Simulation summary

| Compound | Space group | Theory | Mean atomic volume [Å³/atom] |
|---|---|---|---|
| Ti5Si4 | P41212 | r2SCAN meta-GGA | 15 |
| Hf6RePb2 | P-62m | r²SCAN+rVV10 | 22 |